{"compound": "alpha-calcium pentafluoroaluminate", "space_group": "C2/c, monoclinic", "method": "PBE0@PBE", "calculated band-gap energy [eV]": 10.18}